Calculated properties

Q: What does DFT (r2SCAN) give for Ba8IrO2 (C2/m, No. 12)?
A: The elongation of the equilibrium shape is 1.27, the flatness of the equilibrium shape is 1.285, the share of the equilibrium shape on its main form of face is 41 %, the mean surface energy of the equilibrium shape is 0.27 J/m², the formation energy of a 5 nm particle is -0.976 eV per atom and the sphericity of the equilibrium shape is 0.88.

Q: What does hybrid DFT (HSE06) give for GePN3 (P2_1, No. 4)?
A: The calculated band gap is 5.49 eV.

Q: What does DFT (r2SCAN) give for a (110)-oriented surface of Heusler Ni2MnSn?
A: The adsorption energy of H by r2SCAN is -0.67 eV, the adsorption energy of O by r2SCAN is -0.38 eV and the adsorption energy of H less that of O by r2SCAN is -0.29 eV.

Task: estimate the r2SCAN+rVV10 result for a (112)-oriented surface of MgZnTe2 (P-4m2, No. 115).
Answer: ionization potential 5.75 eV